Within RPBE ΔSCF on r2SCAN+rVV10 geometries, a C atom (bonded to 3 C and Ru) of intact adsorbed Ru(EtCp)2 on pristine RuAl(110) (coverage 1.00 per nm²) (remark: not checked against measurements; partly dissociated, with a bond stretched by over 18%; at best metastable, as a reacted form is lower) is found to have a core-level C 1s binding-energy shift (relative to C bonded to 3 C and Ru in gaseous Ru(EtCp)2, after adding the adsorbate-free surface's work function) of -0.69 eV.
B on Si's site next to a vacancy of C in 4H-SiC in P63mc (4H polytype, charge +1, on the C site with 4 Si at 1.88 to 1.90 Å and the Si site with 4 C at 1.89 to 1.90 Å, atom: C with 1 B at 1.64 Å and 3 Si at 1.91 to 1.92 Å, 1.6 Å from the defect) was studied in PBEsol ΔSCF on r2SCAN geometries (remark: such values missed their lab check), where its ΔEB(C 1s) relative to the same site in the perfect lattice equals 0.47 eV and its C 1s XPS chemical shift vs. the mean of all carbon sites in the defect-free crystal equals 0.49 eV.
Within HSE06 ΔSCF on r2SCAN+rVV10 geometries, a C atom (in a molecule with no bond to the surface; bonded to 3 H and C; one of 3 alike) of intact adsorbed NEt3 on am-SiO2 with a surface OH concentration of 4.1 per nm² (coverage 0.69 per nm²) (remark: not checked against measurements; one small patch, and a learned potential made the glass; the surface is metastable, as it has a lower form; at best metastable, as a reacted form is lower) is found to have a core-level C 1s binding-energy shift (relative to C bonded to 3 H and C in gaseous NEt3) of 0.00 eV.
A C atom (in C12H27HfO3; bonded to 3 H and C; one of 9 alike) of the adsorbed product of the step O-H* + Hf(OtBu)4 → O-Hf(OtBu)3* + tBuOH on surface-hydroxylated m-HfO2(-111) (2.3 OH_t and 2.3 OH_br per nm²) (coverage 0.76 per nm²) was studied in r2SCAN ΔSCF on r2SCAN+rVV10 geometries (remark: not checked against measurements; the product may have lower forms), where its core-level C 1s binding-energy shift (relative to C bonded to 3 H and C in gaseous Hf(OtBu)4) equals 0.17 eV, its initial-state part of the C 1s shift (relative to C bonded to 3 H and C in gaseous Hf(OtBu)4) equals 0.92 eV and its final-state (screening) part of the C 1s shift (relative to C bonded to 3 H and C in gaseous Hf(OtBu)4) equals -0.75 eV.
Within PBEsol ΔSCF on HSE06 geometries, a C atom (bonded to 1 O at 1.47 Å and 3 Si at 1.87 to 1.92 Å; 0.8 Å into the 4H-SiC from the interface at the C face (000-1) of 4H-SiC) in a stack of SiO2 on the polar planes of SiC (4H polytype, model 4) (remark: atoms' shifts narrowly missed their lab check; one small model of the interface) is found to have a ΔBE(C 1s) vs. the 4H-SiC interior mean of 1.72 eV, an initial-state shift of the carbon 1s binding energy from its mean value inside the 4H-SiC of 1.46 eV and a final-state (relaxation) component of the C 1s chemical shift referenced to the mean peak position inside the 4H-SiC of 0.26 eV.
A C atom (bonded to H and 2 C) of intact adsorbed acetylacetone (enol) on pristine (001) facet of C54-type TiSi2 (coverage 0.64 per nm²) was studied in PBEsol ΔSCF on r2SCAN+rVV10 geometries (remark: not checked against measurements; the thin slab distorts; the surface is metastable, as it has a lower form), where its core-level C 1s binding-energy shift (relative to C bonded to H and 2 C in gaseous Hacac, after adding the adsorbate-free surface's work function) equals -2.10 eV.
Within r2SCAN ΔSCF on r2SCAN+rVV10 geometries, a C atom (bonded to H and 2 C; one of 3 alike) of intact adsorbed pyridine on clean (-111)-oriented monoclinic ZrO2 surface (coverage 0.75 per nm²) (remark: not checked against measurements) is found to have a core-level C 1s binding-energy shift (relative to C bonded to H and 2 C in gaseous pyridine, 1.39 and 1.39 Å from its heavy neighbours) of 0.11 eV, an initial-state part of the C 1s shift (relative to C bonded to H and 2 C in gaseous pyridine, 1.39 and 1.39 Å from its heavy neighbours) of 1.23 eV and a final-state (screening) part of the C 1s shift (relative to C bonded to H and 2 C in gaseous pyridine, 1.39 and 1.39 Å from its heavy neighbours) of -1.12 eV.
A C atom (in C6H18N3Ti; bonded to 3 H and N; C-N 1.46 Å; one of 5 alike) of the adsorbed product of the step Ti(NMe2)4 → Ti(NMe2)3* + NMe2* on bare Mo(110) slab (coverage 0.89 per nm²) was studied in r2SCAN ΔSCF on r2SCAN+rVV10 geometries (remark: not checked against measurements; the product may have lower forms), where its C 1s binding energy shift with respect to C bound to 3 H and one N in gas-phase TDMAT (work function of the adsorbate-free surface added) equals -0.56 eV, its initial-state part of the C 1s shift (relative to C bonded to 3 H and N in gaseous Ti(NMe2)4, after adding the adsorbate-free surface's work function) equals 1.68 eV and its final-state (screening) part of the C 1s shift (relative to C bonded to 3 H and N in gaseous Ti(NMe2)4, after adding the adsorbate-free surface's work function) equals -2.24 eV.
A C atom (bonded to 3 H and C; one of 3 alike) of intact adsorbed AlEt3 on (2×2)-O_hcp/Ru(0001) at θ_O = 0.25 (coverage 0.99 per nm²) was studied in PBEsol ΔSCF on r2SCAN+rVV10 geometries (remark: not checked against measurements), where its core-level C 1s binding-energy shift (relative to C bonded to 3 H and C in gaseous AlEt3, after adding the adsorbate-free surface's work function) equals -1.23 eV.
Within PBEsol ΔSCF on r2SCAN geometries, C on Si's site next to interstitial H in diamond cubic Si in Fd-3m (charge -1, atom: C with 1 H at 1.14 Å and 3 Si at 1.95 to 1.96 Å, part of the defect) (remark: such values missed their lab check; one k-point can split like atoms by about 0.3 eV) is found to have a C 1s BE shift referenced to the carbon-on-silicon defect with charge 0 of -1.02 eV.
A C atom (in C2H5; bonded to 2 H and C, and to Al of the surface) of reacted GaEt3 (split into C4H10Ga (on Al and O) and C2H5 (on Al)) on bare α-Al2O3 (0001) substrate (coverage 0.73 per nm²) was studied in r2SCAN ΔSCF on r2SCAN+rVV10 geometries (remark: not checked against measurements; other products may be lower), where its core-level C 1s binding-energy shift (relative to C bonded to 2 H, C and Ga in gaseous GaEt3) equals -1.42 eV, its initial-state part of the C 1s shift (relative to C bonded to 2 H, C and Ga in gaseous GaEt3) equals -0.75 eV and its final-state (screening) part of the C 1s shift (relative to C bonded to 2 H, C and Ga in gaseous GaEt3) equals -0.67 eV.
A C atom (bonded to H and 2 C, and to Ni of the surface) of intact adsorbed MgCp2 on bare NiAl(110) (coverage 1.08 per nm²) was studied in r2SCAN ΔSCF on r2SCAN+rVV10 geometries (remark: not checked against measurements; partly dissociated, with a bond stretched by over 18%), where its core-level C 1s binding-energy shift (relative to C bonded to H, 2 C and Mg in gaseous MgCp2, after adding the adsorbate-free surface's work function) equals -1.13 eV, its initial-state part of the C 1s shift (relative to C bonded to H, 2 C and Mg in gaseous MgCp2, after adding the adsorbate-free surface's work function) equals 1.45 eV and its final-state (screening) part of the C 1s shift (relative to C bonded to H, 2 C and Mg in gaseous MgCp2, after adding the adsorbate-free surface's work function) equals -2.58 eV.